Simulation summary

| Crystal | Space group | Case | Method | Remark | ¹¹⁵In nuclear quadrupole coupling constant [MHz] | Voronoi spin population of the atom [electrons] |
|---|---|---|---|---|---|---|
| bixbyite indium oxide | Ia-3 | P_O, charge +2, spin 1/2, about C1 symmetry, nucleus: In with 6 O at 2.10 to 2.26 Å, 3.26 Å from the atom with the most spin | DD-PBE0 on HSE06 geometries | this charge is never the stable one | 176 | 0.003 |